According to r2SCAN+rVV10, the reaction Hf-O + H2O → Hf-OH + H-O of one molecule with one Hf-O bond in HfAl₂O₅ (amorphous) (at one 2 Å bond picked as typical, with the attacked Hf bonded to 7 O, and the leaving O to 1 Al and 2 Hf at angles of 103° and 121° to the bond, in the product) (remark: a learned potential made the glass; other bonds change too; the attacked bond doesn't fully break) has a Bader charge of the attacked Hf of 2.63 e, a Bader charge of the leaving O of -1.41 e, a Bader charge of the molecule's O of -1.31 e and a Bader charge of the transferred H of 0.64 e. At the r2SCAN on r2SCAN+rVV10 geometries level, the reaction Si-O + H2 → Si-H + H-O of one molecule with one Si-O bond in amorphous Si₄₀O₄₀N₁₈C₁₀H₁₄ cell representing SiOCN with 11 at.% H (lowest value found among bonds of this type) (remark: barely checked against measurements; the glass is a bond-switching model; probably about 0.2 eV too low, to judge by coupled cluster on molecules) shows a transition-state energy (relative to the free gas and the empty glass) of 1.80 eV. At the transition-state theory on RPBE//r2SCAN+rVV10 level, the etch step *AlBr + *Br → AlBr2(g) (the Al is an adatom, and takes Br from the terrace) on Br-covered Al(111) (3.6 Br atoms per nm² on the terrace) (simulation cell with a 1.10 nm² cross-section parallel to the surface) (remark: not checked against measurements; another form of the site takes a further ligand with no barrier; the products lie above the transition state; the saddle may be that of another motion) shows a log10 of the rate constant of crossing the barrier in s⁻¹ (from the start of the path, 25 °C) of 11.3, a log10 of the rate constant of crossing the barrier in s⁻¹ (from the start of the path, 250 °C) of 11.7 and a log10 of the rate constant of crossing the barrier in s⁻¹ (from the start of the path, 600 °C) of 11.9. At the HSE06 on r2SCAN geometries level, a Ga atom (bonded to 4 O; to 5 O without the defect; 2.13 Å from the defect) at an O vacancy holding one H (charge +1; as H on metal; the missing O was bonded to 2 Ga and 1 Zn; nearest metals Ga at 1.7 Å, Zn at 1.8 Å, Ga at 2.1 Å, Zn at 3.6 Å and In at 3.6 Å) in InGaZnO₄ (amorphous, quench rate = 3 K/ps) (remark: such values missed their lab check; a learned potential made the glass; includes a lasting rearrangement of the glass) shows a quadrupole coupling C_Q of ⁷¹Ga of -22.3 MHz. At the RPBE//r2SCAN+rVV10 level, the etch step CF3I(g) → CF3 (on 1 O and 1 Zr) + I (on 2 Zr) (CF3I breaking its C-I bond) on pristine monoclinic ZrO₂(1̄11) (computational cell spanning 1.33 nm² in the surface plane) (remark: not checked against measurements) shows an adsorption energy before reaction (negative if bound) of 0.29 eV and a reaction energy (from the separated reactants to the product) of -1.39 eV. At the HSE06 on r2SCAN+rVV10 geometries level, P21/c Hf₀.₅Zr₀.₅O₂ with 6.25% of the cations replaced by Ti (zero stress, one Hf₁₅Zr₁₅Ti₂O₆₄ special quasirandom structure (SQS)) (remark: not checked against measurements) shows a calculated band gap (counting any defect levels) of 4.64 eV. According to PBEsol, a 3-atom Bi cluster on Ru(0001), with a quarter layer of O in hcp hollows (2×2) (lowest form found, unreacted with the surface) (remark: the same calculation in r2SCAN+rVV10 missed its lab check) has a binding energy per atom against isolated adatoms (positive if bound) of -0.02 eV, an energy to detach one atom as an isolated adatom of 0.12 eV and a binding energy per atom against free atoms (positive if bound) of 4.03 eV. According to rev-vdW-DF2, the elementary step CHCC* + * → CH* + C2* on Ni(111) (remark: this method missed its lab check) has an activation barrier from the adsorbed reactant of 1.14 eV.